* Sr3NiAg (C2/m, monoclinic): SCAN+rVV10 (remark: doubtful: it includes the strain energy of another functional's geometry) formation enthalpy -0.10 eV per atom
* HfFe5 (F-43m, cubic): HSE06 hybrid DFT formation enthalpy -0.09 eV per atom
* La2PdPtSi2 (Pc): BEEF-vdW (remark: doubtful: it includes the strain energy of another functional's geometry) formation enthalpy -1.01 eV per atom
* brownmillerite Ca2Al2O5: N12 (remark: doubtful: it includes the strain energy of another functional's geometry) formation enthalpy -3.00 eV per atom; vs experimental value: Ca2Al2O5 (phase not stated): formation enthalpy -704 kcal/mol, or -3.39 eV/atom (298 K)